First-principles data

BaSrSn2Se3S [P2_1]; DFT-r2SCAN; V/N: 31.5 A^3/atom
MnRh2Al4 [R-3m]; DFT-r2SCAN; V/N: 14.8 A^3/atom